DFT results

Formula & Space group & Case & Method & Remark & Result \\
\hline
initially bare Ir(100), after adsorbing 13.6 O per nm² & - & 1.18 nm² cell & RPBE//r²SCAN+rVV10 & r2SCAN+rVV10 missed its lab check on level shifts & φ 7.08 eV; Δφ vs. the unmodified surface 1.68 eV \\
cubic platinum dialuminide (PtAl2) & Fm-3m & freestanding 2.92 nm (110) film, 14 atomic layers & RPBE on rescaled r²SCAN geometries & this method missed its lab check on elements' work functions & electron work function 4.41 eV \\
orthorhombic hafnium disilicide (HfSi2) & Cmcm & freestanding 1.89 nm (110) film, 32 atomic layers, both faces Si-terminated and cut 0.38 Å above the next Si layer & RPBE on rescaled r²SCAN geometries & this method missed its lab check on elements' work functions & electron work function 4.77 eV \\
acac/Rh(100) & - & 1.82 nm² cell, acac: acetylacetonate & rev-vdW-DF2 & - & work function at a coverage of 0.6 per nm² 5.00 eV; average Bader charge per adsorbate at a coverage of 0.6 nm⁻² -0.67 e; work function at a coverage of 1.1 per nm² 4.74 eV; average Bader charge per adsorbate at a coverage of 1.1 nm⁻² -0.69 e; work function at a coverage of 1.7 per nm² 4.52 eV; average Bader charge per adsorbate at a coverage of 1.7 nm⁻² -0.70 e \\